Calculated properties

crystal	symmetry	theory	remark	result
TaF5	C2/c	r2SCAN+rVV10	-	mean electron mass 3.60 m_e
RbSc(SeO3)(SeO4)	R-3m	DFT (r2SCAN)	-	hole mass (in the ab plane) 6.8 m_e
Ti2FePt2CuAl2	P-4m2	DFT (r2SCAN)	metallic, and in good metals electrons carry most of the heat	bulk over shear modulus 2.72; longitudinal sound speed 5.24 km/s; transverse sound speed 2.60 km/s; mean sound speed 2.92 km/s; Debye temperature 359 K; minimum lattice thermal conductivity 0.99 W/(m K)
Cs2CuBrCl6	I4/mmm	hybrid DFT (HSE06)	-	calculated band gap 1.37 eV
Sc2Nb2C3	C2/m	DFT (r2SCAN)	-	plasma frequency 3.43 eV; rms Fermi velocity 3.63 ×10⁵ m/s; resistivity times mean free path 16.2 ×10⁻¹⁶ Ω m²; lowest plasma frequency 2.48 eV; highest plasma frequency 3.95 eV; resistivity times mean free path along best axis 13.2 ×10⁻¹⁶ Ω m²
SrCrTeO6	P312	DFT (r2SCAN)	-	sizes of spin moments (with spin-orbit coupling, Cr) 1.63 μB
scandium magnesium manganese carbide (Sc2MgMnC)	P4/mmm	DFT (r2SCAN)	-	energy of formation -0.34 eV/atom
barium samarium copper sulfide (BaSmCuS3)	Cmcm	r2SCAN shifted to the HSE06 gap	4f levels left out	calculated onset above band gap 0.58 eV; onset of direct absorption at 10 per μm 3.81 eV; direct absorption at 589 nm 0.00 per μm; efficiency of an ideal solar cell 0.5 μm thick by direct absorption 7.3 %